Simulation summary

compound & symmetry & case & method & result \\
\hline
Ag2In2SSe3 & C2 & - & HSE06 & E$_{f}$ -0.55 eV per atom \\
manganese aluminum (MnAl) & P4/mmm, No. 123 & (1 0 1) facet, 12.8 Å thin film & WC & DOS within ~0.2 eV of E$_{F}$ 0.683 states/eV per atom; spin polarization P close to the Fermi level -38.97 %; maximum atom-resolved spin moment 2.716 μ_B \\
Ru$_{2}$Cr & P6$_{3}$/mmc, No. 194 & - & MVS & DOS within ~0.2 eV of E$_{F}$ 0.763 states/eV per atom \\
PbCr$_{2}$Tl$_{2}$O$_{8}$ & R$\bar{3}$m, No. 166 & Sn dopant on a Cr site, 1 out of 4 & revPBE0 & computed widest band gap in the vicinity of the Fermi level 3.074 eV; computed occupied-unoccupied gap 3.074 eV \\